DFT results

Nb1 S2 (No. 187) (pressure: 4 GPa) was studied in r²SCAN+D3(BJ), where its relative change in volume ΔV/V_0 equals -7.571 %.

Cu3Co4Si (I4/mmm) was studied in r²SCAN-L (remark: doubtful: it relaxed to a cell whose proportions differ from the given one's by over 8%), where its net magnetization equals 0.5 Bohr magnetons per atom.